Simulation summary

compound; space group; case; functional; V/N [A^3/atom]
TaP; Fm-3m; -; mBEEF; 15.7
CaRhIn2; Cmcm; -; r²SCAN; 22.3
hexagonal CaCdPH; P63mc; -1% biaxial strain in the (0001) plane; GGA-PBEsol; 18.2
monoclinic TiVN2; C2/m; +1.5% uniaxial strain along [001]; WC; 9.1